Within TASK, near-interface N vacancy in Al2SiO5/GaN(0001) (in GaN, 6.1 Å from interface 2 (GaN (000-1), N face, against Al2SiO5), 4 Ga neighbours) (remark: one site in one model; not converged with the cell's size; an unsure charge correction; the same calculation in HSE06 missed its lab check) is found to have a +3/+1 trap level above the GaN valence band edge of 0.37 eV.
Within TASK, a Ga DB (N_3 back-bonds) with added O, SiO2 on polar GaN, near-interface (depth 0.7 Å in the GaN, Ga-polar (0001) face against SiO2, interface 1) (remark: one site in one model; a lower structure may be missing; the passivant also bonds to other atoms; the same calculation in HSE06 missed its lab check) is found to have a +1/0 trap level above the GaN valence band edge of 0.07 eV and a 0/-1 trap level above the GaN valence band edge of 0.41 eV.
an O interstitial near where HfO2 meets the (0001) face of GaN (0.5 Å into the GaN from interface 1, the Ga face, (0001), of GaN against HfO2, bonded to 4 Ga at charge +1, bonded to 1 Ga + 1 Hf + 1 N at charge 0) was studied in r2SCAN (remark: one site in one model; includes a wider rearrangement of the stack; the defect moves or rebonds away from this site; its depth differs with its charge; the same calculation in HSE06 missed its lab check), where its +1/0 trap level above the GaN valence band edge equals 0.89 eV.
Within HSE06, F on N's site with added H near the interface of Al2O3 on GaN(0001) (depth 6.2 Å in the GaN, Ga-polar (0001) face against Al2O3, interface 1) (remark: one site in one model; a metastable level; its depth differs with its charge; this method missed its lab check) is found to have a +3/+2 trap level above the GaN valence band edge of 2.53 eV and a +2/+1 trap level above the GaN valence band edge of 0.15 eV.
Within r2SCAN, an Ga3-coordinated Se that takes the place of an N dangling-bond atom near the interface of Si3N4 deposited on polar-face GaN (depth 1.1 Å in the GaN, N-polar (000-1) face against Si3N4, interface 2) (remark: one site in one model; a metastable level in HSE06; the defect moves or rebonds away from this site; the carrier is trapped on other atoms nearby; its depth differs with its charge; the same calculation in HSE06 missed its lab check) is found to have a +2/+1 trap level above the GaN valence band edge of 0.87 eV.
Within TASK, a Ga vacancy with added 2 H near the interface of pseudomorphic Al0.25Ga0.75N on GaN(0001) (4.2 Å into the Al0.25Ga0.75N from interface 1, the Ga face, (0001), of GaN against Al0.25Ga0.75N) (remark: one site in one model; the same calculation in HSE06 missed its lab check) is found to have a 0/-1 trap level above the GaN valence band edge of 0.67 eV.